Simulation summary

Zn_Hf near the a-HfO2/a-InGaZn4O7 interface, at a depth of 1.0 Å in amorphous HfO2 from interface 1, 5-fold coordinated by O; r2SCAN meta-GGA (remark: one site in one model; a metastable level in HSE06; the glass itself may hold the carrier; involves a charge at which the stack's own anions bond to each other; the same calculation in HSE06 missed its lab check); thermodynamic transition level ε(+2/+1) relative to the valence band maximum of amorphous InGaZn4O7 0.33 eV; thermodynamic transition level ε(+1/0) relative to the valence band maximum of amorphous InGaZn4O7 0.43 eV; thermodynamic transition level ε(0/-1) relative to the valence band maximum of amorphous InGaZn4O7 0.73 eV
N_O near the a-Al2O3/a-InGaZn4O7 interface, interface 1, depth 1.0 Å into a-InGaZn4O7, CN(Al) = 1, CN(Ga) = 2, CN(Zn) = 1; TASK (remark: one site in one model; one charge is only metastable; the glass itself may hold the carrier; a nearby site is lower; a lower state of another sort isn't counted; includes a wider rearrangement of the stack; not converged with the cell's size; an unsure charge correction; the same calculation in HSE06 missed its lab check); thermodynamic transition level ε(+5/+2) relative to the valence band maximum of amorphous InGaZn4O7 -0.01 eV